## InGaZnO4 (amorphous, quench rate = 3 K/ps), O atom (neighbours Ga at 1.99 Å (which has 5 O), Zn at 2.00 Å (4 O), In at 2.27 Å (6 O), In at 2.44 Å (6 O); H at 2.19 Å; 2.2 Å from the defect) at interstitial H (charge 0; as H on metal; nearest metals Zn at 1.7 Å, Ga at 2.2 Å, Ga at 2.7 Å, In at 2.9 Å and Zn at 3.2 Å)
r2SCAN results
remark: a learned potential made the glass; this form is never the stable one in HSE06
net s spin on the atom (in its PAW sphere): 0.008 electrons
net p spin on the atom (in its PAW sphere): 0.190 electrons